First-principles data

According to SevenNet-l3i5 (machine-learned potential), Li₃MgSc₈ (space group Cm, #8) (remark: doubtful: the cell and its end members may not have kept one structure) has a mixing energy relative to Sc₂Mg and Sc₂Li in the Cmcm structure of -1.476 meV per atom.